Simulation summary

Within r2SCAN+U, CrV2O7 in No. 5 is found to have a magnetic moment of 0.20 Bohr magnetons per atom.
Within r²SCAN, MgIrSn in P4/nmm is found to have a magnetic moment of 0.00 Bohr magnetons per atom.
Pb3ZnSnGe4O14 in C2 was studied in r²SCAN, where its magnetic moment equals 0.00 Bohr magnetons per atom.
Within r²SCAN, ThScGe4 in No. 38 is found to have a magnetic moment of 0.00 Bohr magnetons per atom.
Within r2SCANh, chalcopyrite AgInTe2 is found to have a magnetic moment of 0.00 Bohr magnetons per atom.
TiGeO4 in No. 14 was studied in r²SCAN, where its magnetic moment equals 0.00 Bohr magnetons per atom.
Na3La2Th in No. 164 was studied in BEEF-vdW, where its magnetic moment equals 0.00 Bohr magnetons per atom.
ZrNbGe in No. 62 was studied in r²SCAN, where its magnetic moment equals 0.00 Bohr magnetons per atom.
Within HSE06+D3, KLiSb2O6 in No. 146 is found to have a magnetic moment of 0.00 Bohr magnetons per atom.
NaH in No. 225 was studied in r²SCAN, where its magnetic moment equals 0.00 Bohr magnetons per atom.
AcIrGe in No. 129 was studied in r2SCAN+rVV10, where its magnetic moment equals 0.00 Bohr magnetons per atom.
Hf5Pt4Bi in No. 59 was studied in r2SCAN+rVV10, where its magnetic moment equals 0.00 Bohr magnetons per atom.
LiRaAl4O6N in No. 186 was studied in r²SCAN, where its magnetic moment equals 0.00 Bohr magnetons per atom.
Within r2SCAN+rVV10, Cs3SrSnCl7 in No. 107 is found to have a magnetic moment of 0.00 Bohr magnetons per atom.
Within r²SCAN, NaSrBi2O6 in No. 26 is found to have a magnetic moment of 0.00 Bohr magnetons per atom.
Within r²SCAN, DyPdSi in No. 62 (remark: 4f moments left out) is found to have a magnetic moment of 0.00 Bohr magnetons per atom.
Within r2SCAN+rVV10, LaSCl in No. 166 is found to have a magnetic moment of 0.00 Bohr magnetons per atom.
WTeSe in No. 164 was studied in HSE06+D3, where its magnetic moment equals 0.00 Bohr magnetons per atom.
Lu2MgOs in No. 225 was studied in r2SCAN+rVV10, where its magnetic moment equals 0.00 Bohr magnetons per atom.
Li2InGaS4 in No. 4 was studied in r²SCAN, where its magnetic moment equals 0.00 Bohr magnetons per atom.
ThTe in No. 225 was studied in r²SCAN, where its magnetic moment equals 0.00 Bohr magnetons per atom.
Within r2SCAN+rVV10, ZnSO4 in No. 63 is found to have a magnetic moment of 0.00 Bohr magnetons per atom.
Ca2PdPt in No. 225 was studied in r²SCAN, where its magnetic moment equals 0.00 Bohr magnetons per atom.
α-LiGaO2 in No. 166 was studied in r2SCAN+rVV10, where its magnetic moment equals 0.00 Bohr magnetons per atom.
Within r²SCAN, Ni6InSb in P-6m2 is found to have a magnetic moment of 0.00 Bohr magnetons per atom.
La2O2(SO4) in No. 15 was studied in r²SCAN, where its magnetic moment equals 0.00 Bohr magnetons per atom.
Within r2SCAN+rVV10, Pb2LaO3I in Pmma is found to have a magnetic moment of 0.00 Bohr magnetons per atom.
Within r²SCAN, Y2O2S in No. 38 is found to have a magnetic moment of 0.00 Bohr magnetons per atom.
As measured, MnB (Pnma) has a saturation moment per atom of 0.97 μB (0 K). Within r²SCAN, FeB-type MnB in No. 62 is found to have a magnetic moment of 1.04 Bohr magnetons per atom.
Ba2Pt in P-3m1 was studied in PBE, where its magnetic moment equals 0.00 Bohr magnetons per atom.
Within r2SCAN+U, NaVMoO6 in Cm is found to have a magnetic moment of 0.00 Bohr magnetons per atom.
CrGa4 in No. 229 was studied in r²SCAN, where its magnetic moment equals 0.00 Bohr magnetons per atom.